First-principles data

1. Ru [P6₃/mmc, no. 194], substitutional Ti solute on the Ru site at the core of a basal-slip ⟨a⟩ edge dislocation, slip vector 1/3⟨11-20⟩, slip plane (0001), line sense along ⟨1-100⟩, linear defect density 1 per 9.3 Å: PBEsol distance from Ti to its nearest atom (at the core) 2.47 Å, Löwdin charge of Ti (at the core) 0.40 e, distance of its best site from the core's centre 1.8 Å, excess Voronoi volume of its best site in the clean core 8.9 %
2. Rh [Fm-3m, no. 225], Ti_Rh at the 60° 1/2⟨110⟩ dislocation, slip vector 1/2⟨110⟩ on (111), line sense along ⟨110⟩, one defect per 8.0 Å of dislocation length: PBEsol distance from Ti to its nearest atom (at the core) 2.55 Å, Löwdin charge of Ti (at the core) 0.42 e, distance of its best site from the core's centre 1.3 Å, excess Voronoi volume of its best site in the clean core 4.7 %
3. Mo [Im-3m, no. 229], substitutional Ti on the Mo site at the 1/2⟨111⟩ edge dislocation, slip vector 1/2⟨111⟩ on (110), line sense along ⟨112⟩, one defect per 7.7 Å of dislocation length: PBEsol distance from Ti to its nearest atom (in the bulk) 2.72 Å, Löwdin charge of Ti (in the bulk) 0.28 e
4. RuAl [Pm-3m], Ti on Ru's site at the antiphase boundary on (110), with a shift of 1/2[1-11], after sliding sideways from the ideal structure: r²SCAN distance from Ti to its nearest atom (on the site nearest the fault plane) 2.582 Å, distance from Ti to its nearest atom (far from the fault) 2.734 Å, relaxation volume (far from the fault) 5.0 Å³
5. W [Im-3m, no. 229], substitutional Ti (W site) at the 1/2⟨111⟩ dislocation of screw character, 1/2⟨111⟩ dislocation, line along ⟨111⟩, one defect every 8.2 Å along the dislocation: PBEsol distance from Ti to its nearest atom (at the core) 2.67 Å, Löwdin charge of Ti (at the core) 0.30 e, distance of its best site from the core's centre 3.0 Å, excess Voronoi volume of its best site in the clean core 1.4 %
6. Ni [Fm-3m, no. 225], substitutional Ti on the Ni site at the 1/2⟨110⟩ edge dislocation, slip vector 1/2⟨110⟩ on (111), line sense along ⟨112⟩, one defect per 8.7 Å of dislocation length: RPBE distance from Ti to its nearest atom (at the core) 2.45 Å, Löwdin charge of Ti (at the core) 0.18 e, Hirshfeld moment of Ti (at the core) 0.31 μB, distance of its best site from the core's centre 2.9 Å, excess Voronoi volume of its best site in the clean core 6.3 %
7. SiC [P6₃mc, no. 186], Ti dopant on the Si sublattice at the C core of the 90° Shockley partial on the basal plane, 4H polytype, Burgers vector 1/3⟨1-100⟩, line along ⟨11-20⟩, glide plane (0001), core structure: glide set, with the single-period reconstruction, one defect per 12.3 Å of line: r²SCAN distance from Ti to its nearest atom (at the core, charge 0) 1.93 Å, Löwdin charge of Ti (at the core, charge 0) 1.12 e, distance of its best site from the core's centre (charge 0) 1.6 Å, excess Voronoi volume of its best site in the clean core (charge 0) 2.7 %
8. GaN [P6₃mc, no. 186], Ti substituting for Ga at a c-type threading screw dislocation (TSD), b = [0001], line direction [0001], lowest-energy core found, one defect every 10.4 Å along the line: r²SCAN distance from Ti to its nearest atom (at the core, charge +1) 1.78 Å, Löwdin charge of Ti (at the core, charge +1) 1.18 e, distance of its best site from the core's centre (charge +1) 1.9 Å, excess Voronoi volume of its best site in the clean core (charge +1) -2.9 %